DFT results

compound, space group, lab value, functional, remark, result
orthorhombic Ti4Tc3Pt(010) surface, Pmmm, -, DFT-r2SCAN, -, surface energy per unit area 2.72 J m⁻²
hexagonal Mn3Sn, P63/mmc, -, DFT-r2SCAN, -, mass density 7.13 g/cc; energy above the lowest-energy combination of other phases 17 meV per atom; cohesive energy per atom 3.28 eV atom⁻¹; electronic density of states at the Fermi level N(E_F) 0.73 per eV per atom
monoclinic Sc2Se2S, C2/m, -, "a photovoltaic cell's simulation (drift-diffusion, with HSE06's gap and AMSET on r²SCAN's bands)", -, PCE under the lamp 1.2 %; fill factor under lamp illumination 62 %; short-circuit current per unit incident power under lamp illumination 58 mA/W; open-circuit voltage under lamp illumination 0.33 V
Li2NiF4, P4122, "Li2NiF4 (inverse spinel, Fd-3m): density = 3.44 g/cm³", r²SCAN+U, -, mass density 3.49 g/cc
orthorhombic MnCoB3, Cmcm, -, DFT-r2SCAN, -, mass density 6.31 g/cc; energy above the lowest-energy combination of other phases 28 meV per atom; cohesive energy per atom 5.60 eV atom⁻¹; electronic density of states at the Fermi level N(E_F) 0.30 per eV per atom
AlSbO4, Cmmm, -, the RPA on formation and cohesion (on r²SCAN's orbitals), -, cohesive energy E_coh from ACFDT-RPA 4.99 eV atom⁻¹; formation energy from exact exchange plus RPA correlation (EXX+RPA) -2.36 eV atom⁻¹
tetragonal Sc4AuCd3(110) surface, P4/mmm, -, DFT-r2SCAN, -, WF 3.91 eV
monoclinic ScV2O6, Cm, -, the RPA on the spins' coupling (on r²SCAN+U's orbitals), too small to rank the orders, E_AFM − E_FM (RPA) 0.0 meV per magnetic atom
orthorhombic Al5O3N3, Pmm2, -, DFT-r2SCAN, -, bulk elastic modulus 134 GPa
monoclinic SrLaZnRuO6, Pc, -, DFT-r2SCAN, -, max. atomic moment 1.55 Bohr magnetons; saturation magnetisation μ_0M_s 0.00 T; FM stabilisation energy against the most favourable competing order -17 meV per magnetic atom
tetragonal SrAgSF, P4/nmm, -, DFT-r2SCAN, -, computed band-gap energy 1.70 eV
monoclinic ZrTiC(201) surface, C2/m, -, DFT-r2SCAN, -, surface energy per unit area 1.92 J m⁻²